DFT results

Q: What does r2SCAN give for tetragonal La2TmRu2 in I4/mmm?
A: The ρ_calc is 9.80 g/cm^3 and the DOS at E_F is 0.762 per eV per atom.

Q: What does r2SCAN give for Mo2CoGa3 in P4132?
A: The ρ_calc is 9.37 g/cm^3, the signed distance to the hull of all other phases (positive above) is 81 meV per atom, the E_coh per atom is 4.20 eV per atom and the DOS at E_F is 0.52 per eV per atom.

Task: estimate the r2SCAN+rVV10 result for monoclinic AgMg3Pd(PO4)3 in C2/c.
Answer: ρ_calc 4.34 g/cm^3, signed distance to the hull of all other phases (positive above) 2 meV per atom and E_coh per atom 5.30 eV per atom

Task: estimate the r2SCAN result for triclinic Bi2O2(SO3) in P1.
Answer: ρ_calc 7.58 g/cm^3, signed distance to the hull of all other phases (positive above) 102 meV per atom and E_coh per atom 4.02 eV per atom

Task: estimate the r2SCAN result for tetragonal ThAgAsO in P4/nmm.
Answer: ρ_calc 9.75 g/cm^3, signed distance to the hull of all other phases (positive above) -15 meV per atom and E_coh per atom 5.66 eV per atom

Q: What does r2SCAN+rVV10 give for BaRuGe in P4/nmm?
A: The ρ_calc is 6.82 g/cm^3, the signed distance to the hull of all other phases (positive above) is 12 meV per atom, the E_coh per atom is 4.83 eV per atom and the DOS at E_F is 0.41 per eV per atom.

Task: estimate the r2SCAN result for monoclinic Ce2Hf5N9 in C2/m.
Answer: ρ_calc 10.55 g/cm^3, signed distance to the hull of all other phases (positive above) -7 meV per atom, E_coh per atom 7.07 eV per atom and DOS at E_F 0.23 per eV per atom

Task: estimate the r2SCAN result for hexagonal Pr4Ni25 in P6/mmm.
Answer: ρ_calc 8.27 g/cm^3, signed distance to the hull of all other phases (positive above) 119 meV per atom and DOS at E_F 0.83 per eV per atom

Q: What does r2SCAN give for orthorhombic Rb2PtTeO5 in Cmcm?
A: The ρ_calc is 6.72 g/cm^3, the signed distance to the hull of all other phases (positive above) is 3 meV per atom and the E_coh per atom is 3.92 eV per atom.

Q: What does r2SCAN+rVV10 give for RbSiF5 in P-3m1?
A: The ρ_calc is 3.13 g/cm^3, the signed distance to the hull of all other phases (positive above) is 14 meV per atom and the E_coh per atom is 4.87 eV per atom.

Q: What does HSE06 give for orthorhombic NaSc7V7O28(ClO4) in Fmm2?
A: The ρ_calc is 3.62 g/cm^3 and the signed distance to the hull of all other phases (positive above) is 58 meV per atom.

Q: What does r2SCAN+rVV10 give for cubic LiAuIn2 in Fm-3m?
A: The ρ_calc is 9.42 g/cm^3, the signed distance to the hull of all other phases (positive above) is 76 meV per atom, the E_coh per atom is 2.99 eV per atom and the DOS at E_F is 0.25 per eV per atom.

Task: estimate the r2SCAN result for tetragonal Ta2FeNiGe2 in I-42d.
Answer: ρ_calc 11.23 g/cm^3 and E_coh per atom 5.87 eV per atom

Task: estimate the PBEsol result for VNi2Be in P63/mmc.
Answer: ρ_calc 6.83 g/cm^3, signed distance to the hull of all other phases (positive above) 167 meV per atom and DOS at E_F 0.90 per eV per atom

Q: What does LAK give for tetragonal Mg7Be8Al2Si15P32 in P-4?
A: The ρ_calc is 2.34 g/cm^3 and the signed distance to the hull of all other phases (positive above) is 58 meV per atom.

Task: estimate the r2SCAN result for tetragonal Nb2Si in I4/mcm.
Answer: ρ_calc 7.26 g/cm^3, signed distance to the hull of all other phases (positive above) 25 meV per atom, E_coh per atom 6.47 eV per atom and DOS at E_F 0.60 per eV per atom

Task: estimate the r2SCAN result for tetragonal KAg3Bi3AuCr16O56 in I4.
Answer: ρ_calc 4.04 g/cm^3 and E_coh per atom 4.52 eV per atom

Task: estimate the r2SCAN result for triclinic Al2Si2O7 in P-1.
Answer: ρ_calc 4.08 g/cm^3, signed distance to the hull of all other phases (positive above) 125 meV per atom and E_coh per atom 6.34 eV per atom
Experiment gives Al2Si2O7 (metakaolinite) a density of 2.6 g/cm³ (298 K).

Task: estimate the LDA result for orthorhombic Y2Sc3Si4 in Pnma.
Answer: ρ_calc 4.07 g/cm^3, signed distance to the hull of all other phases (positive above) -32 meV per atom and DOS at E_F 0.94 per eV per atom

Q: What does r2SCAN give for monoclinic Pd4Ga3Sn in P21?
A: The ρ_calc is 9.92 g/cm^3, the E_coh per atom is 4.09 eV per atom and the DOS at E_F is 0.197 per eV per atom.

Task: estimate the r2SCAN result for tetragonal Y9AcN10 in P4/nmm.
Answer: ρ_calc 6.31 g/cm^3, signed distance to the hull of all other phases (positive above) 31 meV per atom and E_coh per atom 6.29 eV per atom

Task: estimate the r2SCAN result for monoclinic Hf3Si3SbAs2 in C2/m.
Answer: ρ_calc 8.92 g/cm^3, signed distance to the hull of all other phases (positive above) 48 meV per atom, E_coh per atom 5.25 eV per atom and DOS at E_F 0.27 per eV per atom

Q: What does r2SCAN give for orthorhombic Ca2Ir2In in Immm?
A: The ρ_calc is 8.75 g/cm^3, the signed distance to the hull of all other phases (positive above) is 12 meV per atom, the E_coh per atom is 4.71 eV per atom and the DOS at E_F is 0.36 per eV per atom.

Task: estimate the r2SCAN+rVV10 result for TlYTeSe in R-3m.
Answer: ρ_calc 6.62 g/cm^3, signed distance to the hull of all other phases (positive above) 12 meV per atom and E_coh per atom 4.38 eV per atom